In₂CoGeO₆ [R3, no. 146] by r2SCAN+U and HSE06 -> strongest IR peak position 453 cm-1, intensity of the strongest infrared line 2750 km/mol, summed IR intensity ΣI_IR 7001 km/mol, highest longitudinal-optic (LO) polar mode frequency 672 cm-1
AlCo₂Ta₂Sb [I4̄2d, no. 122] by r2SCAN -> strongest IR peak position 273 cm-1, intensity of the strongest infrared line 952 km/mol, summed IR intensity ΣI_IR 4163 km/mol, highest longitudinal-optic (LO) polar mode frequency 359 cm-1
Ge₈Se₇S [P1̄, no. 2] by r2SCAN+rVV10 and r2SCAN -> strongest IR peak position 167 cm-1, intensity of the strongest infrared line 1572 km/mol, summed IR intensity ΣI_IR 4879 km/mol, highest longitudinal-optic (LO) polar mode frequency 291 cm-1
Ag₂BaSiS₄ [I222, no. 23] by r2SCAN -> strongest IR peak position 501 cm-1, intensity of the strongest infrared line 628 km/mol, summed IR intensity ΣI_IR 2602 km/mol, highest longitudinal-optic (LO) polar mode frequency 536 cm-1
BeLiAs [P4/nmm, no. 129] by r2SCAN -> strongest IR peak position 369 cm-1, intensity of the strongest infrared line 736 km/mol, summed IR intensity ΣI_IR 1462 km/mol, highest longitudinal-optic (LO) polar mode frequency 570 cm-1
La4YN5 [I4] by r2SCAN -> strongest IR peak position 24 cm-1, intensity of the strongest infrared line 14246 km/mol, summed IR intensity ΣI_IR 21180 km/mol, highest longitudinal-optic (LO) polar mode frequency 506 cm-1
CuLaS₂ [P2₁/c, no. 14] by r2SCAN -> strongest IR peak position 183 cm-1, intensity of the strongest infrared line 342 km/mol, summed IR intensity ΣI_IR 1646 km/mol, highest longitudinal-optic (LO) polar mode frequency 311 cm-1
ScYS₃ [Pnma, no. 62] by r2SCAN -> strongest IR peak position 243 cm-1, intensity of the strongest infrared line 754 km/mol, summed IR intensity ΣI_IR 3818 km/mol, highest longitudinal-optic (LO) polar mode frequency 408 cm-1
ZrCuNS [R3̄m, no. 166] by r2SCAN -> strongest IR peak position 474 cm-1, intensity of the strongest infrared line 2625 km/mol, summed IR intensity ΣI_IR 4547 km/mol, highest longitudinal-optic (LO) polar mode frequency 654 cm-1
Al₂Ca₅P₆ [Pbam, no. 55] by r2SCAN -> strongest IR peak position 250 cm-1, intensity of the strongest infrared line 1336 km/mol, summed IR intensity ΣI_IR 7235 km/mol, highest longitudinal-optic (LO) polar mode frequency 431 cm-1
MoW₂Te₆ [P3m1, no. 156] by r2SCAN+rVV10 and r2SCAN -> strongest IR peak position 238 cm-1, intensity of the strongest infrared line 272 km/mol, summed IR intensity ΣI_IR 536 km/mol, highest longitudinal-optic (LO) polar mode frequency 293 cm-1
MoN₂F₄ [P1̄, no. 2] by r2SCAN+U+rVV10 and HSE06 -> strongest IR peak position 390 cm-1, intensity of the strongest infrared line 610 km/mol, summed IR intensity ΣI_IR 1492 km/mol, highest longitudinal-optic (LO) polar mode frequency 738 cm-1
CrHgPb₂O₆ [P1̄, no. 2] by r2SCAN+rVV10 and r2SCAN -> strongest IR peak position 854 cm-1, intensity of the strongest infrared line 1216 km/mol, summed IR intensity ΣI_IR 6620 km/mol, highest longitudinal-optic (LO) polar mode frequency 943 cm-1
HgAsP [R3m, no. 160] by r2SCAN+rVV10 and r2SCAN -> strongest IR peak position 339 cm-1, intensity of the strongest infrared line 11.8 km/mol, summed IR intensity ΣI_IR 14.7 km/mol, highest longitudinal-optic (LO) polar mode frequency 428 cm-1
In₂Cu₂SiS₆ [Cc, no. 9] by r2SCAN -> strongest IR peak position 541 cm-1, intensity of the strongest infrared line 413 km/mol, summed IR intensity ΣI_IR 3220 km/mol, highest longitudinal-optic (LO) polar mode frequency 587 cm-1
ZnCN₂ [I4̄2d, no. 122] by r2SCAN -> strongest IR peak position 2088 cm-1, intensity of the strongest infrared line 2947 km/mol, summed IR intensity ΣI_IR 4229 km/mol, highest longitudinal-optic (LO) polar mode frequency 2233 cm-1